formula & symmetry & case & functional & remark & result \\
\hline
ordered Hf$_{0.5}$Zr$_{0.5}$O$_2$ & No. 7 & W incorporated on the Hf sublattice, spin state with total moment 1 μB for defect charge -5 and 0 μB for defect charge -6 & r²SCAN & one charge is never the lowest (negative U); the same atoms are lower as another defect; an unsure charge correction; one charge would lose its carrier to a band; the host also self-traps holes; such values missed their lab check & emission width at 0 K (hole capture at charge -6) 0.42 eV \\
N-for-O substitution in amorphous In-Zn oxide with 1 In to every 1 Zn & - & O site, original bond lengths Zn–O 1.95 Å, In–O 2.07 Å, Zn–O 2.08 Å, In–O 2.14 Å & r²SCAN & a learned potential made the glass; not checked against measurements, and a related check on crystals missed; the RPA puts such levels lower in energy; one site in one model & transition level below conduction band (+1/-1) 0.66 eV \\
clean Si(001)-2×1 having a lone arsenic atom in the subsurface position just under the site & - & reaction GeH4(g) → GeH3* + H* (dissociative adsorption) at the two atoms of one dimer (bare Si and bare Si), surface cell area 2.36 nm² & RPBE//r2SCAN+rVV10 & r2SCAN+rVV10 missed its lab check on barriers; its electronic state is in doubt & activation barrier (from the adsorbed state) 0.27 eV; transition-state energy (relative to the separated reactants) 0.41 eV; reverse barrier 2.01 eV; overall barrier (largest rise from any state to a later one) 0.41 eV \\
isolated neutral Zn–Rh atom pair & - & lowest-energy state found, separate α and β spatial orbitals & scalar-relativistic r2SCAN & - & net number of unpaired spins (1.3 Å apart) 1; net number of unpaired spins (1.4 Å apart) 1; net number of unpaired spins (1.5 Å apart) 1; net number of unpaired spins (1.6 Å apart) 1; net number of unpaired spins (1.8 Å apart) 1; net number of unpaired spins (2 Å apart) 1 \\
h-boron nitride & No. 194 & Fe in an interstitial position, μ$_i$ = μ$_i$(pure element) for every species & r2SCAN+rVV10 with HSE06 band edges & a lower state may be missing; not checked against measurements & formation energy with Fermi level in mid gap 3.62 eV; most stable charge with Fermi level in mid gap 1 e \\
wurtzite beryllia & No. 186 & P incorporated on the O sublattice, BTE-RTA, T = 300 K, q = -1, n$_{def}$ = 1e20 cm⁻³, carrier-phonon scattering not included & HSE06 (partly with r2SCAN force constants) + T-matrix and Boltzmann transport & the same calculation in r2SCAN missed its lab check on dopants that give free carriers; the defect's scattering is probably a little low; the change in the bonds probably reaches beyond the atoms calculated & phonon frequency (below which 50% of the heat is carried) 7.6 THz; phonon mean free path (below which 50% of the heat is carried) 60 nm \\
Sc-doped zinc-blende GaN (37.5% of cations replaced) & - & 0 GPa, Ga$_{30}$Sc$_{18}$N$_{48}$ quasirandom supercell, single configuration & LDA & the same calculation in HSE06 missed its lab check & calculated band gap (counting any defect levels) 2.73 eV \\
the gas-phase reaction Si(OCH3)3(CH2CH2CH3) + SiH(OSiH3)3 → Si(OCH3)2(CH2CH2CH3)(Si(OSiH3)3) + CH3OH & - & second reactant: a molecular model of a hydride; surface modeled: silica & PW6B95-D3(BJ)//ωB97X-D3(BJ) & not checked against measurements & reaction enthalpy at 298 K 126.5 kJ/mol \\
gas-phase dissociative ionization e⁻ + InCl2(dmp) → InCl(dmp) + Cl⁺ + 2 e⁻ & - & dmp: 3-dimethylaminopropyl & ωB97M-V//ωB97X-D3(BJ) & not checked against measurements & thermochemical threshold energy at 0 K 17.25 eV \\
free-standing brookite TiO$_2$(001) slab with 6 cation layers & - & indices for (a, b, c) = (9.2, 5.4, 5.1) Å, 5 H$_2$O(ads) per 50 Å² on each side & one-shot HSE06 on r2SCAN+rVV10 orbitals and geometries & not checked against measurements; some molecules are loosely bound and turn easily; sensitive to the arrangement of H; one-shot gaps come out too wide in this compound; the k-mesh can miss a band edge & electron affinity (from the bulk band edge, face with the higher vacuum level) 3.17 eV; electron affinity (from the bulk band edge, face with the lower vacuum level) 2.43 eV \\
InGaZnO$_4$ in the amorphous phase & - & O atom (bonded to 2 In, 1 Ga and 1 Zn; 3.20 Å from the defect) at an O vacancy (charge +2; the missing O was bonded to 1 Ga and 3 Zn; nearest metals Zn at 2.1 Å, Zn at 2.6 Å, Zn at 2.7 Å, Ga at 2.9 Å and In at 3.5 Å) & r²SCAN & such values missed their lab check; a learned potential made the glass & quadrupole coupling C_Q of ¹⁷O 2.53 MHz; field-gradient asymmetry η 0.64 \\
gallium(III) nitride & - & Zr incorporated on the Ga sublattice, q = +1, without phonon-carrier scattering, orientational average & r2SCAN + T-matrix and Boltzmann transport & this method missed its lab check on dopants that give free carriers; the defect's scattering is probably a little low & threshold defect concentration (lowering the lattice thermal conductivity at 300 K by 10%) 1.5e+19 cm⁻³; threshold defect concentration (lowering the lattice thermal conductivity at 300 K by 50%) 2e+20 cm⁻³ \\
ditantalum nitride & No. 164 & Ti randomly substituted for Ta, Ta-site fraction 5%, overall site fraction 3.0/100 & GGA-PBEsol & - & density of states at the Fermi level 0.38 states/(eV atom) \\
reaction Si2H6* → 2 SiH3* on Mo/Si-terminated tetragonal MoSi2(110) & - & - & r2SCAN+rVV10//rev-vdW-DF2 & the same calculation in rev-vdW-DF2 missed its lab check; an adsorbate has partly split; it probably has a faster way to split & activation barrier from the adsorbed reactant 0.46 eV \\
threefold-coordinated Si with back bonds to one Ge, one O and one Si near the interface of HfO$_2$/SiO$_2$ on Si-strained Si$_{0.5}$Ge$_{0.5}$(001) & - & 0.4 Å into the Si0.5Ge0.5 from interface 4, the lower (001) face of Si0.5Ge0.5 against SiO2, total charge +1, reaction: Si-H + H on an anion → bare Si + H2 & r²SCAN & one path at one site in one model; the reactants have a lower arrangement; the same calculation in HSE06 missed its lab check & energy of the initial state relative to the neutral dangling bond alone, H2 in the gas and a hole at the valence edge of Si0.5Ge0.5 0.15 eV \\
isolated neutral Na–Tc atom pair & - & putative electronic ground state & scalar-relativistic r2SCAN & - & highest occupied orbital energy (1.1 Å apart) -3.98 eV; highest occupied orbital energy (1.2 Å apart) -3.44 eV; highest occupied orbital energy (1.3 Å apart) -3.51 eV; highest occupied orbital energy (1.4 Å apart) -3.73 eV; highest occupied orbital energy (1.5 Å apart) -3.87 eV; highest occupied orbital energy (1.6 Å apart) -3.84 eV \\